The band of the bend of NH bonded to Hf and N (mixed with the rock of CH3 bonded to N; the higher in wavenumber of 2 such; one mode per cell) at the reacting site after the step O-HfCl3* + Me2NNH2 → O-HfCl2(NHNMe2)* + HCl (earlier: HfCl4 binds at O-H and loses Cl as HCl) on low-cristobalite SiO2(101) (single-silanol coverage: 4.9 nm⁻²) (computational cell 1.6 nm² in area) was studied in PBEsol (remark: such values missed their lab check in r2SCAN+rVV10; the product may have lower forms), where its harmonic frequency equals 1244 cm^-1.